Computed values

| Formula | Symmetry | Case | Method | Formation enthalpy [eV per atom] |
|---|---|---|---|---|
| cubic K2LiScBr6 | Fm-3m | - | r2SCAN+rVV10 | -1.92 |
| MnPdH3 | C2/c | - | r2SCAN | -0.03 |
| orthorhombic Li7Au2As3 | Imm2 | NM calculation | r2SCAN | -0.64 |
| cubic BeV4O8 | F-43m | - | r2SCAN+U | -2.44 |